Computed values

When an O atom (neighbours Ga at 1.84 Å (which has 4 O), In at 2.10 Å (5 O), In at 2.11 Å (5 O)) in indium gallium oxide (amorphous, 2 In per 1 Ga) (defect-free, quenched sample 8, 1 eV broadening, energy scale calibrated to ZnO's measured peak) is calculated with r²SCAN with a full core hole (remark: not checked against measurements; a learned potential made the glass), the O K-edge XAS peak cross-section (1st of 2 peaks) is 1.01 Mb and the σ_peak (O K-edge, 2nd of 2 peaks) is 0.93 Mb. We ran PBEsol on r²SCAN geometries on Ca diffusion by exchange with a vacancy in NiSi2 (Fm-3m) (on Si's site, paired with a vacancy of Si) (remark: not checked against measurements; activation energies built on it missed their lab check) and found that its migration barrier in all three dimensions is 1.91 eV and its highest transition-state energy among the impurity hops, referenced to the ground-state impurity–vacancy complex is 1.91 eV. When the etch step (*Ge)GeH(OH)2 + H2O(g) → *GeH + GeH(OH)3(g) (H2O breaking the last Ge-Ge back bond) on Ge(111) with a monolayer of H (one on each outermost Ge atom) (1.25 nm² cell) is calculated with HSE06-D3(BJ)//r²SCAN+rVV10 (remark: not checked against measurements), the E_ads of the reactant (negative if bound) is -0.42 eV, the ΣE(isolated products) − ΣE(isolated reactants) is 0.46 eV, the energy of the adsorbed products relative to the separated reactants is 0.16 eV and the desorption energy of the gas-phase product is 0.30 eV. We ran ωB97M-V/SMD//B3LYP-D4 with no outer waters on aqueous [GaBr2(H2O)4]⁺ (octahedral, singlet) and found that its partial charge on Ga from IAO population analysis is 0.95 e, its mean IAO partial charge on the Br ligands is -0.42 e, its IAO charge per coordinated H2O (avg.) is 0.22 e and its intrinsic atomic orbital (IAO) charge of the most positive hydrogen is 0.448 e. When N on O's site near the interface of amorphous HfO2 on amorphous In3GaZn2O8 (6.4 Å into the amorphous In3GaZn2O8 from interface 1, at a site bonded to 1 Ga + 2 In + 1 Zn) is calculated with r2SCAN (remark: one site in one model; the glass itself may hold the carrier; includes a wider rearrangement of the stack; the same calculation in HSE06 missed its lab check), the defect level (+2/-1) above E_V of a-In3GaZn2O8 is 0.90 eV. We ran binary-encounter-Bethe (BEB) theory on G0W0 levels//ωB97X-D3(BJ) on gaseous Al(O)Me (name: methyloxoaluminium) (remark: this method missed its lab check) and found that its σ_max (total electron-impact ionization) is 8.33 Å². When the Mg–vacancy complex (Mg_Ga–V_P) in cubic GaP (charge -1, spin 1/2, about Cs symmetry, nucleus: Ga with 4 P at 2.35 to 2.36 Å, 3.95 Å from the atom with the most spin, mean of 2 alike) is calculated with PBEsol on HSE06 geometries (remark: the isotropic part lacks core polarization), the isotropic hf interaction constant a of ⁶⁹Ga is 129 MHz and the axial hyperfine coupling constant b of ⁶⁹Ga (with A∥ = a + 2b) is 5.63 MHz. When gaseous Al(CH2tBu)Cl2 (name: dichloro(neopentyl)aluminium) is calculated with G0W0@ωB97X-D3(BJ)//ωB97X-D3(BJ) (remark: not checked against measurements), the binding energy of occupied level 8, counted from the highest, with levels of like energy grouped is 13.2 eV, the binding energy of occupied level 9, counted from the highest, with levels of like energy grouped is 13.5 eV, the binding energy of occupied level 10, counted from the highest, with levels of like energy grouped is 14.2 eV, the binding energy of occupied level 11, counted from the highest, with levels of like energy grouped is 14.5 eV, the binding energy of occupied level 12, counted from the highest, with levels of like energy grouped is 14.9 eV and the binding energy of occupied level 13, counted from the highest, with levels of like energy grouped is 15.7 eV.